DFT results

With HSE06 (relaxed in HSE06), we obtain for H_i in a-InGaZnO₄ (quench rate 270 K/ps) (168-atom sample no. 6) (remark: a learned potential made the glass; the activation energy is too high, to judge by measurements) a long-range migration barrier from the lowest-energy site, charge state +1 of 1.39 eV.
Calculations on V_O in amorphous In-Zn-O (In:Zn = 2:1 at. ratio) (168-atom sample no. 7) with DD-PBE0 (remark: a learned potential made the glass; not checked against measurements; corrected for the glass's own relaxation) yield a long-range migration barrier from the lowest-energy site, charge state +2 of 1.25 eV.